DFT results

At the PET-MAD-S 1.6 (machine-learned potential) level, MoP in P-6m2, No. 187 (+1.5% shear strain between [0001] and [11-20]) shows a lowest optical phonon at the zone centre (negative if imaginary) of 336.2 cm⁻¹.